First-principles data

## Ga2Na2Se3Te (C2)
DFT-HSE06 results
mass density: 4.011 g cm⁻³
average distance from each atom to its closest neighbor: 2.556 Å
a-axis length: 11.91 Å
cell length b: 6.653 Å
lattice parameter c: 6.801 Å
β angle of the conventional unit cell: 122.3 degrees

## HgMg2O3 (P4/nmm)
DFT-r2SCAN results
mass density: 7.165 g cm⁻³
average distance from each atom to its closest neighbor: 2.094 Å
a-axis length: 3.147 Å
lattice parameter c: 13.91 Å
average of the 6 shortest interatomic distances from the Hg site: 2.433 Å

## Sc3SeTe2 (Immm)
DFT-r2SCAN results
mass density: 5.435 g cm⁻³
average distance from each atom to its closest neighbor: 2.761 Å
a-axis length: 4.066 Å
cell length b: 5.695 Å
lattice parameter c: 12.38 Å
average of the 6 shortest interatomic distances from the Te site: 2.980 Å

## O8P2SrTi (C2/m)
DFT-r2SCAN results
mass density: 3.480 g cm⁻³
average distance from each atom to its closest neighbor: 1.650 Å
a-axis length: 8.115 Å
cell length b: 5.209 Å
lattice parameter c: 7.361 Å
β angle of the conventional unit cell: 93.50 degrees
measured: O8P2SrTi (C2/c): density = 3.492 g/cm³ (single crystal, 298 K, X-ray density, single-crystal X-ray diffraction)

## Al2GeSSe3Sn (Cm)
DFT-r2SCAN results
mass density: 4.400 g cm⁻³
average distance from each atom to its closest neighbor: 2.482 Å
a-axis length: 11.06 Å
cell length b: 6.167 Å
lattice parameter c: 7.901 Å
β angle of the conventional unit cell: 133.9 degrees

## Ta2W3Zr (P2/m)
DFT-r2SCAN results
mass density: 16.05 g cm⁻³
average distance from each atom to its closest neighbor: 2.794 Å
a-axis length: 2.842 Å
cell length b: 4.549 Å
lattice parameter c: 8.042 Å
β angle of the conventional unit cell: 90.52 degrees

## Au2SnGeTe4 (Fmm2)
DFT-r2SCAN results
mass density: 7.085 g cm⁻³
average distance from each atom to its closest neighbor: 2.699 Å
a-axis length: 8.777 Å
cell length b: 10.11 Å
average of the 4 shortest interatomic distances from the Au site: 2.775 Å

## TaSiC2 (P63mc)
DFT-r2SCAN results
mass density: 7.859 g cm⁻³
average distance from each atom to its closest neighbor: 1.961 Å
a-axis length: 3.218 Å
lattice parameter c: 10.98 Å
average of the 4 shortest interatomic distances from the Ta site: 2.079 Å

## RuSi2 (I4/mcm)
DFT-r2SCAN results
mass density: 6.211 g cm⁻³
average distance from each atom to its closest neighbor: 2.428 Å
a-axis length: 5.565 Å
lattice parameter c: 5.429 Å
average of the 10 shortest interatomic distances from the Ru site: 2.553 Å

## Al10NbW (P312)
DFT-r2SCAN results
mass density: 4.867 g cm⁻³
average distance from each atom to its closest neighbor: 2.754 Å
a-axis length: 4.914 Å
lattice parameter c: 8.918 Å
average of the 12 shortest interatomic distances from the Nb site: 2.814 Å

## Pb2Sn2Te5Zn (Imm2)
DFT-r2SCAN results
mass density: 7.030 g cm⁻³
average distance from each atom to its closest neighbor: 3.020 Å
a-axis length: 4.415 Å
cell length b: 6.383 Å
lattice parameter c: 22.72 Å
average of the 6 shortest interatomic distances from the Zn site: 3.056 Å

## mazorite (Ba3O8P2)
DFT-r2SCAN results
mass density: 5.218 g cm⁻³
average distance from each atom to its closest neighbor: 1.808 Å
a-axis length: 5.613 Å
lattice parameter c: 21.06 Å
average of the 4 shortest interatomic distances from the P site: 1.548 Å
measured: density = 5.25 g/cm³, a = 5.601, c = 21 Å (rhombohedral, hexagonal axes)

## HfIr2TiY (I-4m2)
DFT-r2SCAN results
mass density: 11.36 g cm⁻³
average distance from each atom to its closest neighbor: 2.724 Å
a-axis length: 4.332 Å
lattice parameter c: 10.90 Å
average of the 4 shortest interatomic distances from the Hf site: 2.609 Å

## Hf2Pd3Zn6Zr (Imm2)
DFT-r2SCAN results
mass density: 10.11 g cm⁻³
average distance from each atom to its closest neighbor: 2.730 Å
a-axis length: 4.472 Å
cell length b: 13.43 Å
lattice parameter c: 6.346 Å
average of the 8 shortest interatomic distances from the Hf site: 2.733 Å

## Ge2SeTe (Pmm2)
DFT-r2SCAN results
mass density: 5.676 g cm⁻³
average distance from each atom to its closest neighbor: 2.687 Å
a-axis length: 4.019 Å
cell length b: 5.843 Å
lattice parameter c: 4.383 Å
average of the 6 shortest interatomic distances from the Ge site: 2.975 Å

## Ge6La2NiRh (Amm2)
DFT-r2SCAN results
mass density: 7.523 g cm⁻³
average distance from each atom to its closest neighbor: 2.547 Å
a-axis length: 6.256 Å
cell length b: 6.249 Å
lattice parameter c: 9.883 Å
average nearest-neighbor distance around Rh (CN = 5): 2.448 Å

## Ga2MgS3Te (P1)
DFT-r2SCAN results
mass density: 3.706 g cm⁻³
average distance from each atom to its closest neighbor: 2.361 Å
a-axis length: 5.618 Å
cell length b: 5.838 Å
lattice parameter c: 6.497 Å
average nearest-neighbor distance around S (CN = 3): 2.357 Å

## Al2As5In3 (I-4m2)
DFT-HSE06 results
mass density: 4.914 g cm⁻³
average distance from each atom to its closest neighbor: 2.555 Å
a-axis length: 4.195 Å
lattice parameter c: 29.69 Å
average of the 4 shortest interatomic distances from the As site: 2.571 Å

## Ag2CuPd6Zn3 (P-1)
DFT-r2SCAN results
mass density: 10.49 g cm⁻³
average distance from each atom to its closest neighbor: 2.609 Å
a-axis length: 5.613 Å
cell length b: 5.933 Å
lattice parameter c: 6.109 Å
average nearest-neighbor distance around Cu (CN = 12): 2.734 Å

## AsCdLi (R-3m)
r2SCAN+rVV10 results
mass density: 5.026 g cm⁻³
average distance from each atom to its closest neighbor: 2.637 Å
a-axis length: 4.368 Å
lattice parameter c: 23.31 Å
average of the 3 shortest interatomic distances from the Cd site: 2.635 Å

## TaNb2Ru6Pt3 (C2/m)
DFT-r2SCAN results
mass density: 14.61 g cm⁻³
average distance from each atom to its closest neighbor: 2.742 Å
a-axis length: 9.471 Å
cell length b: 5.545 Å
lattice parameter c: 6.746 Å
β angle of the conventional unit cell: 91.07 degrees

## PdCuAsS (P4/nmm)
DFT-r2SCAN results
mass density: 5.556 g cm⁻³
average distance from each atom to its closest neighbor: 2.381 Å
a-axis length: 4.340 Å
lattice parameter c: 8.791 Å
average of the 4 shortest interatomic distances from the S site: 2.302 Å

## Hf3ScP4 (P3m1)
DFT-r2SCAN results
mass density: 8.029 g cm⁻³
average distance from each atom to its closest neighbor: 2.604 Å
a-axis length: 3.675 Å
lattice parameter c: 12.45 Å
average of the 6 shortest interatomic distances from the Sc site: 2.652 Å

## SnGe (F-43m), -1.5% biaxial strain in the (110) plane
DFT-r2SCAN results
mass density: 5.646 g cm⁻³
average distance from each atom to its closest neighbor: 2.626 Å
shortest Ge–neighbor distance in the first coordination shell: 2.626 Å
maximum first-shell Ge–neighbour separation r_max: 2.643 Å
strain along the (110) plane normal: 0.845 %

## CuHfSc4 (P4/mmm)
DFT-r2SCAN results
mass density: 5.315 g cm⁻³
average distance from each atom to its closest neighbor: 2.977 Å
a-axis length: 3.192 Å
lattice parameter c: 12.94 Å
average of the 12 shortest interatomic distances from the Cu site: 2.917 Å

## Ag3Ni5 (Cmmm)
DFT-r2SCAN results
mass density: 9.851 g cm⁻³
average distance from each atom to its closest neighbor: 2.589 Å
a-axis length: 7.445 Å
cell length b: 7.579 Å
lattice parameter c: 3.687 Å
average of the 12 shortest interatomic distances from the Ni site: 2.634 Å

## Hg8S7Se (P3m1)
DFT-r2SCAN results
mass density: 7.480 g cm⁻³
average distance from each atom to its closest neighbor: 2.572 Å
a-axis length: 4.213 Å
lattice parameter c: 27.55 Å
average of the 4 shortest interatomic distances from the Hg site: 2.582 Å

## Ru3V (Pmm2)
DFT-r2SCAN results
mass density: 10.94 g cm⁻³
average distance from each atom to its closest neighbor: 2.608 Å
a-axis length: 2.754 Å
cell length b: 4.241 Å
lattice parameter c: 4.602 Å
average of the 12 shortest interatomic distances from the V site: 2.666 Å

## Y2SiAlC (P4/mmm)
DFT-r2SCAN results
mass density: 4.294 g cm⁻³
average distance from each atom to its closest neighbor: 2.396 Å
a-axis length: 4.911 Å
lattice parameter c: 3.927 Å
average of the 22 shortest interatomic distances from the Si site: 3.582 Å

## AlZn3 (Pm-3m)
DFT-r2SCAN results
mass density: 6.235 g cm⁻³
average distance from each atom to its closest neighbor: 2.759 Å
a-axis length: 3.902 Å
mean first-shell distance at the Zn site: 2.819 Å

## OP2 (Pnma)
r2SCAN+D3(BJ) results
mass density: 2.910 g cm⁻³
average distance from each atom to its closest neighbor: 1.842 Å
a-axis length: 4.572 Å
cell length b: 6.426 Å
lattice parameter c: 6.056 Å
mean first-shell distance at the P site: 1.844 Å

## BaCaO6RaW (F-43m)
DFT-r2SCAN results
mass density: 7.510 g cm⁻³
average distance from each atom to its closest neighbor: 2.178 Å
a-axis length: 8.455 Å
average of the 6 shortest interatomic distances from the W site: 1.928 Å